1. In2Bi (P-6m2), neutral Bi-on-In antisite defect (14-fold site), 27-atom cell: DFT (PBE) average DOS within approximately ±0.4 eV of the Fermi level 0.456 states/eV per atom
2. PtNiSi2 (Pmn21), In substituting for Si (site 2 of 2), 12.5% In: DFT (PBE) average DOS within approximately ±0.4 eV of the Fermi level 0.290 states/eV per atom
3. Be2Cu (Fd-3m), Zn substituting for Cu, 1 in 8: DFT (r2SCAN) average DOS within approximately ±0.4 eV of the Fermi level 0.156 states/eV per atom
4. TaNbVN3 (P3m1), Sb substituting for Ta, 1 in 4: DFT (r2SCAN) average DOS within approximately ±0.4 eV of the Fermi level 0.083 states/eV per atom
5. Nb4InC3 (P6_3/mmc): DFT (PBEsol) average DOS within approximately ±0.4 eV of the Fermi level 0.271 states/eV per atom
6. CaCuP (P6_3/mmc), Pb dopant on a Cu site, 1 in 8: DFT-LDA average DOS within approximately ±0.4 eV of the Fermi level 0.278 states/eV per atom
7. AlB2-type yttrium diboride, neutral B-site vacancy, 24-atom cell: DFT (PBE) average DOS within approximately ±0.4 eV of the Fermi level 0.329 states/eV per atom
8. HfTi7Si8 (Pm), Nb substituting for Ti (site 7 of 7), 1 in 14: DFT (PBE) average DOS within approximately ±0.4 eV of the Fermi level 0.411 states/eV per atom